Computed values

Within HISS, O on C's site with added H near the interface of SiO2 on 4H-SiC(11-20) (2.5 Å into the 4H-SiC from interface 1) (remark: one site in one model; the same calculation in HSE06 missed its lab check) is found to have a transition level above valence band of 4H-SiC (+1/-1) of 3.05 eV.